DFT results

## cleavage of the Si-N bond in Si(NH₂)F₂-N(SiH₃)₂ (Si3N4 cluster model) by aqueous HF in the presence of HCl, 3 further explicit waters, etchant at 1 mol/L, its parts already together, associative path
ωB97M-V/C-PCM//B3LYP-D4 results
remark: this method missed its lab check
Gibbs energy of the fourth intermediate relative to the separated reactants (adduct, 25 °C): -79.4 kJ/mol
Gibbs energy of the product complex relative to the separated reactants (25 °C): -89.3 kJ/mol

## acid hydrolysis of the Ge–N bond by aqueous H₃O⁺ in the GeF₃-NHGe(OH)₃ cluster model of an oxidized germanium nitride surface, 3 further explicit waters, etchant at 1 mol/L, associative path
PBE0-D3(BJ)/SMD//B3LYP-D4 results
remark: this method missed its lab check; probably too high, as the hydronium must stay beside the bond
Gibbs energy of the fourth intermediate relative to the separated reactants (adduct, 25 °C): -34.6 kJ/mol
Gibbs energy of the fifth transition state relative to the separated reactants (Ge-N breaks, 25 °C): 14.0 kJ/mol
Gibbs energy of the product complex relative to the separated reactants (25 °C): -41.5 kJ/mol

## aqueous SiF₃-NHSi(CH₃)₃ + H₃PO₄ reaction (Si–N cleavage, SiCN cluster model), 3 further explicit waters, etchant at 1 mol/L, associative path
LC-ωPBE-D3(BJ)/SMD//B3LYP-D4 results
remark: this method missed its lab check
Gibbs energy of the fourth intermediate relative to the separated reactants (adduct, 25 °C): -40.7 kJ/mol
Gibbs energy of the product complex relative to the separated reactants (25 °C): -64.6 kJ/mol

## HF₂⁻ attack on the Si–N bond of Si(SiH₃)₂(NH₂)–NHSiH₃ (SiRN cluster model) in water, 3 further explicit waters, etchant at 1 mol/L, associative path
LC-ωPBE-D3(BJ)/SMD//B3LYP-D4 results
remark: this method missed its lab check
Gibbs energy of the fourth intermediate relative to the separated reactants (adduct, 25 °C): 37.0 kJ/mol
Gibbs energy of the fifth transition state relative to the separated reactants (Si-N breaks, 25 °C): 40.5 kJ/mol
Gibbs energy of the product complex relative to the separated reactants (25 °C): -29.3 kJ/mol